Calculated properties

surface reaction H2O(ads) → OH(ads) + H(ads) on Cp-covered Mo(110) (2.3 Cp nm⁻²), slab cell with a surface area of 1.75 nm²; RPBE//rev-vdW-DF2 (remark: the clean surface's cell may differ in width); energy of the transition state less that on the clean surface, both relative to the gas: 0.19 eV
*RuO4 → *RuO3 + *O on NH*-precovered Ru(0001), 5.9 NH* nm⁻², slab cell with a surface area of 1.02 nm²; rev-vdW-DF2 (remark: this method missed its lab check on clean surfaces' barriers; the clean surface's value is doubtful); energy of the transition state less that on the clean surface, both relative to the gas: 0.54 eV